First-principles data

Crystal; System; Method; Remark; O 1s binding energy (referenced to the vacuum level of the adsorbate-free surface, calibrated to one measured line) [eV]; O 1s core-level shift with respect to the substrate line [eV]; O 1s CLS in the initial-state approximation, relative to the substrate peak [eV]; O 1s final-state shift vs. the substrate line [eV]
α-cristobalite SiO2(101) with 4.9 single silanols per nm²; "O atom (in a molecule with no bond to the surface; bonded to C and Si; accepting an H bond from O; one of 2 alike) of intact adsorbed SiHMe(OEt)2, coverage 0.61 per nm²"; r2SCAN ΔSCF on r2SCAN+rVV10 geometries; its lab check passed, but had no case like this; 538.20; 0.22; 0.34; -0.12
(-111)-oriented monoclinic HfO2 after surface hydroxylation (2.3 × 10¹⁴ terminal and 2.3 × 10¹⁴ bridging OH groups/cm²); "O atom (in C4H11O3Si; bonded to C and Si, and to Hf of the surface; one of 2 alike) of the adsorbed product of the step O-Si(OEt)3* + H2O → O-Si(OH)(OEt)2* + EtOH (earlier: Si(OEt)4 binds at O-H and loses OEt as EtOH), surface coverage 0.76 nm⁻²"; r2SCAN ΔSCF on r2SCAN+rVV10 geometries; "its lab check passed, but had no case like this; the product may have lower forms"; 537.25; 2.05; 1.03; 1.02
hydroxylated α-Al2O3(0001), with 15.3 bridging OH per nm²; "surface O atom (bonded to H and Al, and to Ga of the adsorbate; donating 2 H bonds to O; 0.2 Å above the adsorbate-free surface's top heavy atom) beside intact adsorbed GaBr3, coverage 0.73 per nm²"; r2SCAN ΔSCF on r2SCAN+rVV10 geometries; its lab check passed, but had no case like this; 536.57; 2.33; 2.24; 0.09